Relaxed structures from a DFT study of SiH4 adsorbed on Si-terminated TaSi2(10-12) precovered with 3.9 N(CH3)2 per nm²

They can include metastable forms and reference structures, such as a clean host or a free molecule. Learned potentials proposed many of the starting structures, and made any amorphous part.

A slab (C12H40N6Si61Ta27), relaxed in rev-vdW-DF2 with the first 45 atoms held:
146
Lattice="14.3049 0 0 -4.6427 10.6756 0 0 0 27.5" pbc="T T F"
Si 10.787 1.638 6
Si 6.519 2.264 6.038
Si -0.298 5.197 6
Si 9.74 5.822 6.038
Si 2.923 8.755 6
Si -1.344 9.381 6.038
Si 13.721 0.529 6.488
Si 2.636 4.087 6.488
Si 5.857 7.646 6.488
Ta 8.317 0.564 6.88
Si 4.068 1.101 6.86
Ta 11.538 4.123 6.88
Si 7.289 4.66 6.86
Ta 0.454 7.681 6.88
Si 10.509 8.218 6.86
Ta 0.257 3.004 7.31
Ta 3.478 6.563 7.31
Ta 6.698 10.121 7.31
Ta 1.67 0.107 7.74
Ta 4.891 3.665 7.74
Ta 8.112 7.224 7.74
Si 9.069 3.049 7.759
Si -2.015 6.607 7.759
Si 1.205 10.166 7.759
Si 12.182 1.921 8.132
Si 1.098 5.48 8.132
Si 4.319 9.038 8.132
Si 6.761 2.045 8.581
Si 2.493 2.671 8.62
Si 9.981 5.604 8.581
Si 5.714 6.229 8.62
Si -1.103 9.162 8.581
Si 8.935 9.788 8.62
Si 9.695 0.936 9.069
Si -1.389 4.494 9.069
Si 1.831 8.053 9.069
Si 0.042 1.508 9.442
Si 3.263 5.067 9.442
Si 6.483 8.625 9.442
Ta 4.291 0.971 9.461
Ta 7.512 4.53 9.461
Ta 10.733 8.088 9.461
Ta 10.536 3.411 9.891
Ta -0.548 6.97 9.891
Ta 2.672 10.528 9.891
Ta 11.947 0.522 10.283
Si 5.035 3.44 10.29
Ta 0.861 4.083 10.3
Si 8.274 7.017 10.298
Ta 4.08 7.634 10.291
Si -2.818 10.557 10.3
Si 8.186 2.31 10.703
Si 11.401 5.867 10.715
Si 0.308 9.425 10.725
Si 4.898 10.174 11.128
Si 2.684 2.477 11.238
Si 12.773 3.071 11.183
Si 1.691 6.63 11.19
Si 9.149 9.6 11.213
Si 5.892 6.066 11.3
Si 5.66 1.356 11.723
Si 8.927 4.909 11.739
Si -2.182 8.488 11.742
Ta 0.3 1.402 11.996
Ta 3.518 4.966 11.998
Ta 6.753 8.558 11.967
Si 10.343 1.91 12.176
Si -0.74 5.462 12.198
Si 2.489 9.03 12.202
Ta 6.514 3.807 12.332
Ta 9.748 7.382 12.35
Ta 3.294 0.262 12.377
Si 12.182 0.365 12.87
Ta 7.906 0.866 12.863
Si 1.06 3.885 12.91
Ta 11.169 4.364 12.879
Si 4.296 7.433 12.931
Ta 0.078 7.939 12.888
Si 4.122 2.701 13.171
Si -3.784 9.804 13.196
Si 7.356 6.338 13.284
Si 5.098 9.864 13.512
Si 8.735 3.245 13.58
Si -2.34 6.793 13.555
Si 0.894 10.322 13.601
Si 12.969 2.576 13.807
Si 1.841 6.126 13.824
N 6.684 0.444 14.834
N 9.931 3.846 14.86
N -1.264 7.524 14.858
H 5.748 2.342 15.043
N 7.011 6.479 14.996
H -1.988 9.522 15.031
H 10.498 1.801 15.129
H 12.994 0.004 15.225
H 5.98 4.657 15.158
H -0.59 5.559 15.24
H 9.382 5.874 15.19
H 8 8.327 15.175
H 2.921 9.222 15.203
H 2.441 3.617 15.282
N -0.858 2.052 15.436
N 2.262 5.708 15.493
C 6.209 1.566 15.665
C 10.314 2.705 15.725
C 6.185 5.564 15.747
C 7.319 7.681 15.747
C -1.69 8.68 15.666
C 9.663 4.985 15.759
C -0.887 6.451 15.799
C 2.634 10.125 15.753
H 0.004 3.907 15.921
C 13.261 0.735 16.003
C 2.724 4.421 15.976
H 5.213 6.028 15.999
H 6.4 8.264 15.978
H 3.821 4.379 16.109
H 1.881 7.658 16.15
H 7.067 2.012 16.198
H 3.534 10.552 16.227
H 11.226 2.96 16.284
H 10.583 5.202 16.328
H -2.539 8.41 16.323
H -0.843 9.009 16.295
H 5.465 1.216 16.406
H 9.501 2.49 16.445
C -0.348 2.991 16.412
H -0.053 6.779 16.433
H -0.114 0.385 16.494
H 8.86 4.737 16.478
H -1.743 6.194 16.452
C 2.417 6.759 16.478
H 1.905 9.857 16.542
H 3.479 7.04 16.642
H 6.67 5.269 16.701
H 7.802 7.421 16.711
H 12.452 0.722 16.766
H 0.512 2.548 16.948
H 2.263 4.201 16.958
H -1.102 3.272 17.18
H 2.008 6.443 17.458
H 2.664 0.154 18.92
Si -1.775 10.64 20.385
H -0.473 9.954 20.617
H -2.88 9.808 20.936
H 2.879 1.291 21.061

A slab (C12H36N6Si60Ta27), relaxed in rev-vdW-DF2 with the first 45 atoms held:
141
Lattice="14.3049 0 0 -4.6427 10.6756 0 0 0 27.5" pbc="T T F"
Si 10.787 1.638 6
Si 6.519 2.264 6.038
Si -0.298 5.197 6
Si 9.74 5.822 6.038
Si 2.923 8.755 6
Si -1.344 9.381 6.038
Si 13.721 0.529 6.488
Si 2.636 4.087 6.488
Si 5.857 7.646 6.488
Ta 8.317 0.564 6.88
Si 4.068 1.101 6.86
Ta 11.538 4.123 6.88
Si 7.289 4.66 6.86
Ta 0.454 7.681 6.88
Si 10.509 8.218 6.86
Ta 0.257 3.004 7.31
Ta 3.478 6.563 7.31
Ta 6.698 10.121 7.31
Ta 1.67 0.107 7.74
Ta 4.891 3.665 7.74
Ta 8.112 7.224 7.74
Si 9.069 3.049 7.759
Si -2.015 6.607 7.759
Si 1.205 10.166 7.759
Si 12.182 1.921 8.132
Si 1.098 5.48 8.132
Si 4.319 9.038 8.132
Si 6.761 2.045 8.581
Si 2.493 2.671 8.62
Si 9.981 5.604 8.581
Si 5.714 6.229 8.62
Si -1.103 9.162 8.581
Si 8.935 9.788 8.62
Si 9.695 0.936 9.069
Si -1.389 4.494 9.069
Si 1.831 8.053 9.069
Si 0.042 1.508 9.442
Si 3.263 5.067 9.442
Si 6.483 8.625 9.442
Ta 4.291 0.971 9.461
Ta 7.512 4.53 9.461
Ta 10.733 8.088 9.461
Ta 10.536 3.411 9.891
Ta -0.548 6.97 9.891
Ta 2.672 10.528 9.891
Ta 11.955 0.525 10.298
Si 5.037 3.441 10.288
Ta 0.862 4.077 10.28
Si 8.272 7.019 10.295
Ta 4.079 7.632 10.289
Si -2.814 10.548 10.307
Si 8.184 2.312 10.699
Si 11.4 5.876 10.715
Si 0.313 9.434 10.719
Si 4.911 10.182 11.125
Si 2.686 2.464 11.228
Si 12.771 3.073 11.162
Si 1.696 6.616 11.17
Si 9.157 9.606 11.246
Si 5.896 6.067 11.297
Si 5.655 1.36 11.714
Si 8.909 4.907 11.732
Si -2.182 8.463 11.767
Ta 0.3 1.412 12.011
Ta 3.52 4.959 12
Ta 6.758 8.553 11.967
Si 10.363 1.901 12.181
Si 2.53 9.031 12.188
Ta 6.502 3.805 12.335
Si -0.747 5.458 12.279
Ta 9.748 7.369 12.339
Ta 3.285 0.248 12.395
Ta 7.905 0.857 12.847
Ta 0.124 7.944 12.835
Si 12.215 0.385 12.919
Si 1.092 3.872 12.861
Ta 11.147 4.376 12.859
Si 4.322 7.419 12.93
Si 4.117 2.697 13.176
Si -3.725 9.785 13.225
Si 7.354 6.336 13.291
Si 5.09 9.849 13.507
Si 8.731 3.218 13.554
Si 0.902 10.325 13.554
Si -2.372 6.814 13.675
Si 13.063 2.803 13.776
Si 1.797 6.091 13.801
N 6.685 0.395 14.817
N 9.913 3.743 14.86
H 10.546 1.704 15.035
N 6.983 6.469 15.003
H 5.739 2.286 15.052
H -0.019 7.525 15.055
H 2.251 3.543 15.238
H 6.12 4.563 15.192
H 7.814 8.398 15.176
H 2.895 9.155 15.159
H 9.229 5.704 15.269
N -2.125 7.412 15.31
H -0.184 0.673 15.439
N -0.856 2.665 15.478
N 2.11 5.64 15.483
C 6.202 1.503 15.664
C 10.268 2.552 15.674
C 6.179 5.518 15.738
C 7.17 7.706 15.739
C -0.833 7.883 15.744
C 2.621 10.056 15.722
H -1.507 4.641 15.806
C 9.606 4.83 15.804
H 10.141 7.547 15.814
H -0.786 8.988 15.821
C 2.564 4.335 15.934
H 5.145 5.891 15.873
H 6.202 8.219 15.927
H 3.666 4.279 16.037
C -0.217 1.535 16.12
H 7.056 1.943 16.207
H 1.872 7.608 16.175
C -3.183 7.838 16.207
H 3.529 10.462 16.2
H 9.403 2.258 16.298
H 11.11 2.79 16.333
C -0.969 3.836 16.332
H -3.191 8.942 16.316
H 5.457 1.139 16.396
H 0.825 1.762 16.425
H 10.521 5.101 16.352
H 8.843 4.503 16.537
C 2.275 6.648 16.512
H 1.89 9.79 16.509
H 0.022 4.23 16.619
H 6.606 5.328 16.743
H -0.548 7.453 16.727
H 7.636 7.501 16.724
H 3.341 6.806 16.778
H 2.128 4.108 16.925
H 13.529 1.237 17.031
H -3.046 7.396 17.215
H -1.515 3.599 17.269
H 1.745 6.353 17.439
